First-principles data

Crystal, Space group, Theory, Interband ε_2 at 0.5 eV, Interband ε_2 at 0.75 eV, Interband ε_2 at 1 eV, Interband ε_2 at 1.25 eV, Interband ε_2 at 1.5 eV, Interband ε_2 at 2 eV
W2NbB4, "Immm, #71", DFT (r2SCAN), 62, 81, 70, 48, 36, 24